DFT results

At the r²SCAN+SOC level, BaCuGaSn2 (#107) shows a computed E_gap of 0.00 eV.

At the HSE06 level, Ag2Al2STe3 (#5) (at 1.5 GPa) shows a computed E_gap of 2.21 eV.

According to r²SCAN+rVV10, Ge3Te4 (#166) has a computed E_gap of 0.00 eV.

According to TASK, LuOF (lutetium oxyfluoride) (#62) has a computed E_gap of 7.52 eV.

According to HSEsol, In6LuScO2 (#225) (on the lattice of Y6LuScO2) has a computed E_gap of 0.00 eV.

At the RS-DDH level, BiSO3F (#11) shows a computed E_gap of 5.58 eV.

At the LDA level, MoMnAl (#107) shows a computed E_gap of 0.00 eV.

At the revPBE0+SOC level, CsNaCdSnS4 (#82) shows a computed E_gap of 3.71 eV.

At the HISS level, Pt2Ag3 (#166) shows a computed E_gap of 0.00 eV.

According to HSE06, BaIrGe2 (#166) has a computed E_gap of 0.00 eV.

At the HSE12s level, Sr2Ni2SiGe5 (#38) shows a computed E_gap of 0.00 eV.

According to PBEsol, Rb2Au2SeS3 (#38) has a computed E_gap of 1.04 eV.

According to HSE06, LiGaS2 (I-42d) (on the lattice of LiInS2) has a computed E_gap of 3.59 eV. In the lab, unstrained LiGaS2 (Pna21) shows a band gap of 4.15 eV.

According to r²SCAN0, Ca2AsCl (#123) has a computed E_gap of 1.68 eV.

At the HISS level, CdZn3W4O16 (#3) (+2% biaxial strain in the (100) plane) shows a computed E_gap of 5.08 eV.

According to sX-LDA, BaMg2Bi2 (I4/mmm) has a computed E_gap of 0.26 eV.

At the optB88-vdW level, InRhPdZn (F-43m) (on the lattice of CdRhPdZn) shows a computed E_gap of 0.00 eV.

According to DD-r²SCANH+SOC, Rh2SbAsSe2 (#4) has a computed E_gap of 0.91 eV.

According to SCAN, BaCaRh2Ge2 (#99) has a computed E_gap of 0.00 eV.

According to HSE06, Y4Zr2C5N (#8) has a computed E_gap of 0.00 eV.

At the HSE06 level, Ba2Sr2In3GaAl4 (#107) shows a computed E_gap of 0.00 eV.

At the HISS level, Rh2AlSi2 (#164) (on the lattice of Ni2AlSi2) shows a computed E_gap of 0.00 eV.

At the MN15 level, Zr2Pt2GeSn (#160) shows a computed E_gap of 2.42 eV.

At the GW (G₀W₀@r²SCAN) level, Cs2CaCd2Se4 (#12) shows a computed E_gap of 2.98 eV.

At the MVS level, CdIn2SiO6 (#146) shows a computed E_gap of 2.43 eV.

At the HSE06 level, Cu2O3 (copper(III) oxide) (#43) (on the lattice of Ag2O3) shows a computed E_gap of 1.13 eV.

At the HSE06 level, TaSnSe2 (P-6m2) (-0.75% uniaxial strain along [1-100]) shows a computed E_gap of 0.00 eV.

According to HSE06+D3(BJ), As4Se3 (R-3m) (at 6 GPa) has a computed E_gap of 0.00 eV.

According to evGW0@r²SCAN, AlB2PAs2 (#44) has a computed E_gap of 1.33 eV.

At the HSE06 level, RuWCN (#109) shows a computed E_gap of 0.00 eV.

According to r²SCAN+SOC, Ga2Al3Bi5 (I-4m2) (on the lattice of Ga2Al3Sb5) has a computed E_gap of 0.00 eV.

At the r²SCAN0 level, InGaZnO4 (IGZO) (#160) (-2% biaxial strain in the (0001) plane) shows a computed E_gap of 4.04 eV. In experiments on unstrained InGaZnO4 (phase not stated), the band gap is 3.4 eV.